Simulation summary

According to r2SCAN+rVV10, a neutral missing manganese atom (v_Mn) (site 1 of 2) in Mn3FeNi12 intermetallic (Cmmm) (periodic cell with 32 atoms) has a density of states within about 0.4 eV of the Fermi energy of 0.664 states/eV per atom, a spin polarization near the Fermi level of -43.81 %, a M_tot per cell of 40.09 μ_B and a largest on-site spin moment of 3.667 μ_B. According to vdW-DF2, a cadmium atom occupying a titanium lattice site (Cd_Ti) in barium titanium oxide (Ba3Ti2O6) (I4/mmm) (site fraction 1/6) (remark: doubtful: the average over energy may be far from the value at the Fermi level itself, and can even change the other way) has a density of states within about 0.4 eV of the Fermi energy of 0.273 states/eV per atom. According to r2SCAN+SOC, Zr2CuTe4 (Fd-3m) has a density of states within about 0.4 eV of the Fermi energy of 0.473 states/eV per atom. According to GGA-PBEsol, a neutral missing phosphorus atom (v_P) in B6N5P (Pmm2) (periodic cell with 48 atoms) has a density of states within about 0.4 eV of the Fermi energy of 0.062 states/eV per atom. At the r²SCAN level, a chlorine atom occupying an oxygen lattice site (Cl_O) in hafnium zirconium oxide (HfZr3O) (R-3m) (site fraction 1/7) shows a density of states within about 0.4 eV of the Fermi energy of 0.731 states/eV per atom. According to r2SCAN+rVV10, a rhenium atom occupying an iron lattice site (Re_Fe) in iron monosilicide (Pm-3m) (site fraction 1/16) has a density of states within about 0.4 eV of the Fermi energy of 0.158 states/eV per atom. According to HSE, a neutral lanthanum-on-aluminum antisite (La_Al) (next to 12 Al, 1 La and 1 Rh) in LaRhAl11 intermetallic (P-1) (periodic cell with 26 atoms) has a density of states within about 0.4 eV of the Fermi energy of 0.331 states/eV per atom. At the optPBE-vdW level, a neutral missing zinc atom (v_Zn) in ZrPd6Zn intermetallic (P4/mmm) (periodic cell with 32 atoms) shows a density of states within about 0.4 eV of the Fermi energy of 0.706 states/eV per atom. According to v2-sregTM, Co2ZrSi2 (I4/mmm) has a density of states within about 0.4 eV of the Fermi energy of 0.531 states/eV per atom. According to HSEsol, Sc2Pd5Al intermetallic (Pbam) has a density of states within about 0.4 eV of the Fermi energy of 0.420 states/eV per atom. In experiments on Pt3V (phase not stated), the ordered moment is 1 μB (for V, 1.7 K, atomically ordered). According to GAM, TiAl3-type Pt3V has a density of states within about 0.4 eV of the Fermi energy of 0.995 states/eV per atom, a spin polarization near the Fermi level of 34.20 % and a largest on-site spin moment of 0.992 μ_B. According to GGA-PBEsol, a scandium atom occupying a titanium lattice site (Sc_Ti) in C15 Cr2Ti (site fraction 1/8) has a density of states within about 0.4 eV of the Fermi energy of 0.729 states/eV per atom. At the r²SCAN level, Pt2MgGa2 intermetallic (Cm) shows a density of states within about 0.4 eV of the Fermi energy of 0.320 states/eV per atom and a Pt2Mg3–Pt2Ga3 mixing energy (P-3m1 endmembers as reference) of -65.32 meV/atom. According to r²SCAN, YbPdPb intermetallic (P-62m) (remark: doubtful: the average over energy may be far from the value at the Fermi level itself, and can even change the other way) has a density of states within about 0.4 eV of the Fermi energy of 4.292 states/eV per atom. According to GGA-PBEsol, a neutral missing lanthanum atom (v_La) in lanthanum rhodium silicide (LaRhSi2) (P21/m) (periodic cell with 32 atoms) has a density of states within about 0.4 eV of the Fermi energy of 0.491 states/eV per atom. According to GGA-PBEsol, a neutral missing platinum atom (v_Pt) (next to 4 Pt and 8 Zn) in RhPt5Zn6 intermetallic (P2/m) (periodic cell with 24 atoms) has a density of states within about 0.4 eV of the Fermi energy of 0.284 states/eV per atom.